Computed values

With rev-vdW-DF2//r²SCAN+rVV10, we obtain for the reaction Zn(CH3)* + F* + Al(CH3)3(g) → Zn(CH3)2* + AlF(CH3)2(g) at the added Zn atom (originally bonded to 5 F) on ZnF₂(110) with a single extra ZnF₂ formula unit (A = 1.65 nm² per surface cell) (remark: not checked against measurements; a state may be metastable) a reaction energy of the ligand's uptake of -0.22 eV.

With rev-vdW-DF2//r²SCAN+rVV10, we obtain for the reaction Hf* + Hacnac(g) → Hf(acnac)* + H* (on O) (acnac = 4-iminopent-2-en-2-olate) at a top Hf atom (originally bonded to 6 O) on pristine monoclinic HfO₂(1̄11) (A = 1.31 nm² per surface cell) (remark: not checked against measurements) a reaction energy of the ligand's uptake of -2.13 eV.

With ωB97M-V//r²SCAN+rVV10, we obtain for the reaction In(hfac)* + F* + Hhfac(g) → In(hfac)2* + HF(g) at a top In atom (originally bonded to 3 O and 3 F) on fluorinated bixbyite In₂O₃(111) with 3.4 F/nm² (A = 1.78 nm² per surface cell) (remark: not checked against measurements; a state may be metastable) a reaction energy of the ligand's uptake of 0.19 eV.

With r²SCAN+rVV10, we obtain for the reaction Hf(acac)* + F* + Hacac(g) → Hf(acac)2* + HF(g) at a top Hf atom (originally bonded to 6 F) on HfF₄(100) facet (A = 1.52 nm² per surface cell) (remark: not checked against measurements; a state may be metastable) a reaction energy of the ligand's uptake of -0.16 eV.

With HSE06-D3(BJ)//r²SCAN+rVV10, we obtain for the reaction Ca(CH3)* + F* + CH4(g) → Ca(CH3)2* + HF(g) at a top Ca atom (originally bonded to 7 F) on CaF₂(111) facet (A = 1.52 nm² per surface cell) (remark: not checked against measurements) a reaction energy of the ligand's uptake of 3.07 eV.

Calculations on the reaction Cu* + Cl* + CH3COOH(g) → Cu(CH3COO)* + HCl(g) at a top Cu atom (originally bonded to 3 Cl) on CuCl(110) facet (A = 1.60 nm² per surface cell) with ωB97M-V//r²SCAN+rVV10 (remark: not checked against measurements; the whole slab distorted, so it may not be the real surface) yield a reaction energy of the ligand's uptake of 0.65 eV.

With ωB97M-V//r²SCAN+rVV10, we obtain for the reaction In(py)* + pyridine(g) → In(py)2* (py = pyridine) at a top In atom (originally bonded to 6 F) on InF₃(011̄2) facet (A = 1.17 nm² per surface cell) (remark: not checked against measurements; a state may be metastable; crowded by its periodic images) a reaction energy of the ligand's uptake of -0.76 eV.

Calculations on the reaction Al* + TMEDA(g) → Al(TMEDA)* (TMEDA = tetramethylethylenediamine) at a top Al atom (originally bonded to 5 F) on five-coordinate site of α-AlF₃(011̄2) (A = 1.92 nm² per surface cell) with rev-vdW-DF2//r²SCAN+rVV10 (remark: not checked against measurements) yield a reaction energy of the ligand's uptake of -2.36 eV.

With r²SCAN+rVV10, we obtain for the reaction Al* + F* + CH4(g) → Al(CH3)* + HF(g) at a top Al atom (originally bonded to 3 O and 3 F) on fluorinated (0001)-oriented alpha-phase Al₂O₃, fluorine areal density 15.3×10¹⁴ cm⁻² (A = 1.37 nm² per surface cell) (remark: not checked against measurements) a reaction energy of the ligand's uptake of 3.02 eV.

With HSE06-D3(BJ)//r²SCAN+rVV10, we obtain for the reaction Ni* + Cl* + Hacac(g) → Ni(acac)* + HCl(g) at a top Ni atom (originally bonded to 5 Cl) on NiCl₂(101̄4) facet (A = 1.44 nm² per surface cell) (remark: not checked against measurements) a reaction energy of the ligand's uptake of 0.29 eV.

With ωB97M-V//r²SCAN+rVV10, we obtain for the reaction Mg* + Hacac(g) → Mg(acac)* + H* (on O) at a top Mg atom (originally bonded to 5 O) on bare MgO(100) (1.41 nm² cell) (remark: not checked against measurements) a reaction energy of the ligand's uptake of -1.48 eV.

With HSE06-D3(BJ)//r²SCAN+rVV10, we obtain for the reaction Hf* + F* + CH3SH(g) → Hf(SCH3)* + HF(g) at a top Hf atom (originally bonded to 6 F) on HfF4(100) (1.52 nm² cell) (remark: not checked against measurements) a reaction energy of the ligand's uptake of 0.42 eV.